First-principles data

HSE12 gives triclinic ZrV9Mo2Si4 (space group No. 1) (far configuration) an electronic density of states near the Fermi level (within about 0.4 eV) of 0.622 states/eV per atom.